PET-MAD-S 1.6 (machine-learned potential) gives CsKWF6 (P4/nmm) an enthalpy of formation of -2.81 eV per atom.
RPBE predicts that MgHfS3 (P4mm) (remark: doubtful: it includes the strain energy of another functional's geometry) has an enthalpy of formation of -1.15 eV per atom.
PBE+U predicts that MoMn2BiO8 (C2/m) has an enthalpy of formation of -1.79 eV per atom.
vdW-DF-C09 predicts that Ag2H6SeSO10 (P1) (remark: doubtful: it includes the strain energy of another functional's geometry) has an enthalpy of formation of -0.85 eV per atom.
PBE+D3(BJ) gives CuSb2GaSe5 (P3m1) an enthalpy of formation of -0.26 eV per atom.
PBE+U predicts that RbZnCoF6 (Imma) has an enthalpy of formation of -2.58 eV per atom.
r2SCAN meta-GGA gives Ge2Sb2Te5 (Cm) an enthalpy of formation of -0.04 eV per atom. In experiments on Ge2Sb2Te5 (layered tetradymite-like, P-3m1), the formation enthalpy is -96.16 kJ/mol (298 K, silver-saturated, extrapolated from 455-505 K, EMF of galvanic cells).
MACE-MPA-0 (machine-learned potential) gives RhCu5Al6 (Pmmm) an enthalpy of formation of -0.34 eV per atom.
DFT-LDA predicts that AgTaO3 (R-3c) (remark: doubtful: it includes the strain energy of another functional's geometry) has an enthalpy of formation of -2.37 eV per atom.
SevenNet-0 (machine-learned potential) predicts that MgB2TiO6 (R-3) has an enthalpy of formation of -2.72 eV per atom.
r²SCAN+D4 predicts that NaOH (R3m) has an enthalpy of formation of -1.44 eV per atom. As measured, NaOH (rhombic, Cmcm) has a formation enthalpy of -425 kJ/mol (298 K).
DFT-LDA gives BAs (P6_3/mmc) an enthalpy of formation of 0.44 eV per atom.
r2SCAN meta-GGA gives Ga4P3Sb (Amm2) an enthalpy of formation of -0.38 eV per atom.
PW91 gives MoAs (I41md) (remark: doubtful: it includes the strain energy of another functional's geometry) an enthalpy of formation of -0.20 eV per atom.
DFT (PBE) gives CaHg5 (F-43m) an enthalpy of formation of -0.16 eV per atom.
DFT (PBE) predicts that Ni5Hg4Ga (P4/m) has an enthalpy of formation of 0.09 eV per atom.
DFT (PBEsol) gives Sr2ZrTiO6 (I4/m) an enthalpy of formation of -3.30 eV per atom.
DFT (PBEsol) gives Au3Cu3Sn2 (Amm2) an enthalpy of formation of -0.03 eV per atom.
r2SCAN meta-GGA gives Pt2PdRuGe2Si2 (Pm) (remark: doubtful: it includes the strain energy of another functional's geometry) an enthalpy of formation of -0.55 eV per atom.
DFT (PBEsol) gives In3I2Br (P-6m2) (remark: doubtful: it includes the strain energy of another functional's geometry) an enthalpy of formation of -0.55 eV per atom.
PBE+D4 gives In3As2Sb (Cm) an enthalpy of formation of -0.11 eV per atom.
DFT (PBE) predicts that TaVO5 (Cmcm) (remark: doubtful: it includes the strain energy of another functional's geometry) has an enthalpy of formation of -2.46 eV per atom.
DFT (PBE) gives TaSi3C2Ge2 (P3m1) (remark: doubtful: it includes the strain energy of another functional's geometry) an enthalpy of formation of 0.22 eV per atom.
r2SCAN meta-GGA predicts that Ni2Ga3 (P-3m1) has an enthalpy of formation of -0.44 eV per atom.
r2SCAN meta-GGA gives CoCuIn (P3m1) (remark: doubtful: it includes the strain energy of another functional's geometry) an enthalpy of formation of 0.26 eV per atom.
DFT-LDA gives Cu2ScPd (P4/mmm) (remark: doubtful: it includes the strain energy of another functional's geometry) an enthalpy of formation of -0.32 eV per atom.
DFT (PBEsol) gives β-CdP2 (P43212) an enthalpy of formation of -0.11 eV per atom.
r2SCAN meta-GGA gives Ti3GeO8 (Cm) (remark: doubtful: it includes the strain energy of another functional's geometry) an enthalpy of formation of -2.93 eV per atom.
LAK gives AgCoO2 (R-3m) an enthalpy of formation of -1.05 eV per atom.
PBE+D3 predicts that Ba3Ge2 (P4_32_12) (remark: doubtful: it includes the strain energy of another functional's geometry) has an enthalpy of formation of -0.65 eV per atom.
r2SCAN meta-GGA gives HfTiVN3 (P-3m1) (P-3m1 site ordering, fraction of unlike pairs = 33%) an enthalpy of formation of -1.69 eV per atom.
DFT-LDA gives paraelectric LiNbO3 (R-3c) an enthalpy of formation of -2.89 eV per atom. Measurements on LiNbO3 (R3c) find a formation enthalpy of -1338 kJ/mol.